Computed values

Within HSE06, Si_C near the 4H-SiC(11-20)/SiO2 interface (0.5 Å inside the 4H-SiC as measured from interface 1, site with 4 bonds to Si) (remark: one site in one model; involves a charge that breaks a bond of the interface's own; this method missed its lab check) is found to have an isotropic hyperfine coupling constant A_iso of the 29Si nucleus with the most spin density, charge state +1 of -292.6 MHz.
N on Si's site with added H near the interface of SiO2 on Si0.75Ge0.25(001) strained to Si (2.4 Å into the Si0.75Ge0.25 from interface 1) was studied in HSE06 (remark: one site in one model; this method missed its lab check), where its isotropic hyperfine coupling constant A_iso of the 29Si nucleus with the most spin density, charge state -1 equals -364.9 MHz.